1. bare W(110), surface W atom (bonded to 10 W, and to Al of the adsorbate; level with the adsorbate-free surface's top heavy atom; one of 2 alike) beside the adsorbed product of the step AlMe2(OiPr) → AlMe(OiPr)* + Me*, coverage 0.88 per nm²: r2SCAN ΔSCF on r2SCAN+rVV10 geometries (remark: its lab check passed, but had no case like this; the product may have lower forms) core-level W 4f7/2 binding energy (from the Fermi level, calibrated to one measured line) 30.95 eV, core-level W 4f7/2 binding-energy shift (relative to the substrate's own line) -0.44 eV, initial-state part of the W 4f7/2 shift (relative to the substrate's own line) -0.33 eV, final-state (screening) part of the W 4f7/2 shift (relative to the substrate's own line) -0.11 eV
2. hydroxylated α-Al$_2$O$_3$ (0001) facet with bridge-bonded OH at a surface concentration of 15.3/nm², W atom (in C10H24N3W; bonded to 3 N, and to 3 O of the surface) of the adsorbed product of the step O-H* + W(NtBu)2(NMe2)2 → O-W(NtBu)2(NMe2)* + HNMe2, θ = 0.73 nm⁻²: HSE06 ΔSCF on r2SCAN+rVV10 geometries (remark: its lab check passed, but had no case like this; its calibration, in a metal, may not carry over; the product may have lower forms; less sure for a transition metal in a compound) core-level W 4f7/2 binding energy (from the vacuum level of the adsorbate-free surface, calibrated to one measured line) 37.34 eV